DFT results

According to r²SCAN, Cd$_3$As$_2$O$_8$ [P$\bar{1}$, no. 2] has a lowest optical phonon at the zone centre (negative if imaginary) of -36.34 cm⁻¹. At the LDA+SOC level, AgRhRu$_4$ [P$\bar{6}$m2, no. 187] shows a density of states within about 0.2 eV of the Fermi level of 0.979 states/eV per atom. At the DD-RSH-CAM level, ZnInAlSe4 [I-4] shows a computed band gap of 2.9 eV. At the HSE06 level, B$_5$N$_2$P$_2$As [I$\bar{4}$m2, no. 119] shows a computed smallest direct gap of 1.038 eV. According to WC, GaMn$_2$Ti [Fm$\bar{3}$m, no. 225] (in the unit cell of WMn$_2$Ga) (remark: doubtful) has a density of states within about 0.2 eV of the Fermi level of 0.630 states/eV per atom, a mean Fermi velocity of 1.858 10⁵ m/s, a spin polarisation near the Fermi level of -59.77 % and a largest spin moment on one atom of 1.951 μB. According to AM05, zinc-blende SiGe [F-43m] (at 3 GPa) has a computed band gap of 0.5 eV. When Si0.5Ge0.5 (alloy, amorphous) is measured, the optical gap is 1.43 eV (film, hydrogenated a-Si,Ge:H, about 50 at.% Ge, magnetron sputtered, Tauc plot). At the PBEsol level, Zr$_8$As$_3$P [I4mm, no. 107] shows a volume of 19 Å³ per atom. At the r²SCAN+SOC level, GaInCa$_2$N$_2$ [P4mm, no. 99] (3 GPa) shows a volume of 16 Å³ per atom. At the PBE0 level, AlInBeTeSe$_3$ [P1, no. 1] (1.5 GPa) shows a computed smallest direct gap of 2.863 eV. According to PET-OMat-S (machine-learned potential), Rh2CuAl [I4/mmm] (on the lattice of Pt2CuAl) has a lowest optical phonon at the zone centre (negative if imaginary) of 91.90 cm⁻¹. According to PBEsol, Al$_2$CuPd [Fm$\bar{3}$m, no. 225] has a volume of 14 Å³ per atom. According to LDA, Pd$_3$Hf$_2$Mg [P4/mmm, no. 123] has a formation energy of -0.7 eV per atom. According to LDA, ZrSHCl [R3m, no. 160] (uniaxial strain ε = -2.4% along [1$\bar{1}$00]) has a volume of 16 Å³ per atom. At the PBEsol level, AuAgNa$_6$O$_2$ [P$\bar{6}$m2, no. 187] (remark: without LO-TO splitting) shows a highest zone-center phonon of 488 cm⁻¹. According to DD-r²SCANH, zinc-blende CdS [F$\bar{4}$3m, no. 216] (uniaxial strain ε = +1.5% along [111]) has a computed smallest direct gap of 2.382 eV. Experimentally, unstrained CdS (zincblende, F-43m) has a band gap of 2.4 eV (300 K, direct). At the HSE06 level, SnCd$_2$K$_2$Te$_4$ [C2/m, no. 12] shows a computed smallest direct gap of 1.723 eV. According to HSE06, Sr$_2$BN$_2$I [R$\bar{3}$m, no. 166] has a computed smallest direct gap of 3.913 eV. According to PBEsol, Ga$_5$P$_3$As$_2$ [Cm, no. 8] (2 GPa) has a static dielectric constant of 13. According to r²SCAN+D3(BJ), BiSbAlS4I [Cm] has a formation energy of -0.7 eV per atom. According to PBEsol, Al$_2$CoTi [P4/mmm, no. 123] has a magnetic moment of 0.1 μB per atom. At the PET-MAD-S 1.6 (machine-learned potential) level, SnK$_2$STe$_2$ [P3m1, no. 156] shows a shear modulus (Hill average) of 7.42 GPa, a Young's modulus (Hill average) of 20.37 GPa, an elastic constant C11 of 32.87 GPa, an elastic constant C12 of 23.68 GPa, an elastic constant C13 of 19.09 GPa and an elastic constant C33 of 52.68 GPa. According to GFN1-xTB (tight binding), Al$_2$Ga$_2$As$_3$Sb [Fmm2, no. 42] has an elastic Debye temperature of 263.5 K. At the WC level, GeSi$_7$ [P$\bar{4}$m2, no. 115] (-4.5% strain along [001], no Poisson relaxation) shows an energy relative to the unstrained cell of 19.91 meV/atom and a uniaxial stress, positive in tension of -6.857 GPa. According to MACE-MPA-0 (machine-learned potential), Pd2CuSn [I4/mmm] (-1.5% biaxial strain in the (010) plane) has a lowest optical phonon at the zone centre (negative if imaginary) of 100.3 cm⁻¹. At the r²SCAN level, Rb$_2$SCl$_6$ [Fm$\bar{3}$m, no. 225] (uniaxial strain ε = -0.5% along [111]) shows a computed smallest direct gap of 2.508 eV. At the PBEsol level, CuLiAu$_6$Sc$_4$ [I4mm, no. 107] (remark: without LO-TO splitting) shows a highest zone-center phonon of 432 cm⁻¹. According to MACE-MPA-0+D3(BJ) (machine-learned potential), ZrBaAs$_2$O$_8$ [P$\bar{3}$, no. 147] has a bulk modulus of 36 GPa. At the CHGNet 0.3.0 (machine-learned potential) level, AlRuO$_4$ [P2$_1$/c, no. 14] shows a bulk modulus of 178 GPa. According to PET-OMat-S (machine-learned potential), Zr4Ga3Si5 [Cm] has a bulk modulus of 107 GPa. According to PBEsol+D3, SrAu2AlSn [Imm2] has a computed band gap of 0.0 eV. According to r²SCAN, Y$_2$O$_2$Te [I4/mmm, no. 139] has a volume of 19 Å³ per atom. According to rVV10, MnCd$_2$I$_5$Cl [Cm, no. 8] has a shear modulus (Hill average) of 8.68 GPa, a Young's modulus (Hill average) of 22.78 GPa, a highest zone-centre vibration of the computed cell of 190.7 cm⁻¹, a largest spin moment on one atom of 4.387 μB, an energy of mixing from Cd2MnI6 and Cd2MnCl6 in the P-31m structure of 10.04 meV/atom and a Poisson's ratio (Hill average) of 0.312.